{"formula": "ScAlO3", "sg": "P21/m, #11", "xc": "SCAN", "remark": "doubtful: it includes the strain energy of another functional's geometry", "E_f [eV atom⁻¹]": -3.6}
{"formula": "LaZrAs2", "sg": "R-3m, #166", "xc": "r²SCAN", "intrinsic resistivity at 300 K [micro-ohm cm]": 26}
{"formula": "KHfO3", "sg": "C2/m, #12", "xc": "GGA-PBEsol", "lowest Γ-point phonon frequency excluding acoustic modes (imaginary reported as negative) [cm⁻¹]": 91.62, "one-third of the trace of the high-frequency dielectric tensor": 3.796, "polarization-averaged long-wavelength refractive index": 1.948}
{"formula": "Cd4S3Te", "sg": "P3m1, #156", "xc": "GGA-PBEsol", "lowest Γ-point phonon frequency excluding acoustic modes (imaginary reported as negative) [cm⁻¹]": 24.57, "isotropic average of the lattice thermal conductivity tensor at 300 K [W/(m·K)]": 3.583, "c-axis lattice thermal conductivity at 300 K [W/(m·K)]": 2.329, "directionally averaged lattice thermal conductivity at 300 K without isotope scattering [W/(m·K)]": 3.665}
{"formula": "TiAu2", "sg": "I4/mmm", "case": "+1.6% uniaxial strain along [100]", "xc": "r²SCAN", "remark": "without LO-TO splitting", "highest-frequency Γ mode without LO–TO splitting [cm⁻¹]": 220}
{"formula": "Sc2GeS", "sg": "R-3m, #166", "xc": "vdW-DF-C09", "density of states within about 0.2 eV of the Fermi energy [states/eV per atom]": 0.282, "average v_F [10⁵ m/s]": 4.556}
{"formula": "PbTi2SnO6", "sg": "Amm2, #38", "case": "(001) plane strained biaxially by +3.6%, remaining dimensions unchanged", "xc": "mBEEF", "calculated band gap [eV]": 1.9}
{"formula": "Cd3ZnO4", "sg": "P-43m, #215", "case": "ε_biax = -0.5% in the (110) plane", "xc": "WC", "strain energy E_s [meV atom⁻¹]": 0.284, "avg. in-plane stress (+ = tension) [GPa]": -0.606}
{"formula": "Ba2SrHf2O7", "sg": "I4/mmm, #139", "xc": "HLE16", "CBM effective mass [m0]": 0.64}
{"formula": "Cd5SSe4", "sg": "I4/mmm, #139", "xc": "r²SCAN", "ρ_calc [g/cc]": 6.729, "mean nearest-neighbour distance [angstrom]": 2.776, "lattice parameter along the a axis [angstrom]": 3.992, "lattice constant c [angstrom]": 28.18, "average Cd-site bond length (6 nearest neighbors) [angstrom]": 2.821}
{"formula": "LuHI", "sg": "R-3m, #166", "xc": "HSE06+D3(BJ)", "remark": "doubtful: the average over energy may be far from the value at the Fermi level itself, and can even change the other way", "density of states within about 0.2 eV of the Fermi energy [states/eV per atom]": 0.111}
{"formula": "YZrP2", "sg": "C2/m, #12", "xc": "r²SCAN", "mean atomic volume [Å³ per atom]": 20}
{"formula": "CdI2-type SnSe2", "xc": "rVV10", "remark": "doubtful: it relaxed to a cell whose proportions differ from the given one's by over 8%", "E_f [eV atom⁻¹]": -0.3, "experiment": "formation enthalpy = -124.7 kJ/mol (298 K)"}
{"formula": "MgZnC4N4S4", "sg": "I-4, #82", "xc": "TM", "remark": "doubtful: it relaxed to a cell whose proportions differ from the given one's by over 8%", "mean atomic volume [Å³ per atom]": 18}
{"formula": "TiCr2CN2", "sg": "P3m1", "xc": "HSE", "remark": "doubtful", "E_f [eV atom⁻¹]": -0.2}
{"formula": "W6Ge2P", "sg": "P-62m", "xc": "PET-OMat-S (machine-learned potential)", "G_H [GPa]": 79.20, "polycrystalline Young's modulus (Hill) [GPa]": 214.8, "C11 [GPa]": 346.2, "C12 [GPa]": 213.0, "C13 [GPa]": 195.0, "C33 [GPa]": 338.1}